DFT results

Q: What does PBEsol ΔSCF on r²SCAN+rVV10 geometries give for a surface Cu atom (bonded to 8 Cu, and to F of the adsorbate; 0.1 Å above the adsorbate-free surface's top heavy atom; one of 2 alike) beside adsorbed atomic F on adsorbate-free Cu(100) (adsorption density 0.99 nm⁻²) (remark: its lab check passed, but had no case like this)?
A: The Cu 2p3/2 core-level binding energy relative to E_F (calibrated against one experimental peak) is 932.17 eV and the ΔBE(Cu 2p3/2) vs. the substrate peak is -0.64 eV.